DFT results

When a (116) slab of Be4P2S in I-4m2, no. 119 is calculated with r²SCAN+rVV10, the surface energy γ is 0.9 J/m².
We ran DFT-r2SCAN on a (0001) slab of LiNbO3-type MnSnO3 and found that its surface energy γ is 0.8 J/m².
When the (111) surface of Ti3Co20B6 in Fm-3m is calculated with DFT-r2SCAN, the surface energy γ is 2.6 J/m².
When the (210) surface of Mg2NiRh5Si2 in P4/mbm is calculated with DFT-PBEsol, the surface energy γ is 1.9 J/m².
We ran DFT-r2SCAN on a (100) slab of Hf2Si in Pnma, no. 62 and found that its surface energy γ is 2.1 J/m².
When a (101) slab of PON in I2_12_12_1, no. 24 is calculated with r²SCAN+rVV10 (remark: may be polar), the surface energy γ is 2.2 J/m².
We ran DFT-r2SCAN on the (100) surface of LiBC2O6 in C2 and found that its surface energy γ is 0.7 J/m².
When a (111) slab of Ba2AuBi in Fm-3m, no. 225 is calculated with r²SCAN+rVV10, the surface energy γ is 0.6 J/m².
When a (100) slab of ScMoF6 in Fm-3m, no. 225 is calculated with DFT-r2SCAN, the surface energy γ is 0.7 J/m².
We ran DFT-r2SCAN on a (116) slab of Ti2MoFe6 in I4_1/amd, no. 141 and found that its surface energy γ is 2.6 J/m².
We ran r²SCAN+rVV10 on the (111) surface of BaY2S4 in P-4m2 and found that its surface energy γ is 0.7 J/m².
We ran DFT-r2SCAN on the (10-11) surface of ZrTi3Mn6Co2 in P3m1 and found that its surface energy γ is 2.1 J/m².
We ran DFT-r2SCAN on a (10-12) slab of ZrTiVMn3 in P-3m1, no. 164 and found that its surface energy γ is 2.2 J/m².
When a (010) slab of Ca2SiO4 in Pc, no. 7 is calculated with DFT-r2SCAN, the surface energy γ is 1.2 J/m².
When the (0001) surface of MgZr2NbO3N3 in R3 is calculated with DFT-r2SCAN (remark: may be polar), the surface energy γ is 1.6 J/m².
When a (120) slab of BaHgSnTe4 in Fdd2, no. 43 is calculated with r²SCAN+rVV10 (remark: may be polar), the surface energy γ is 0.4 J/m².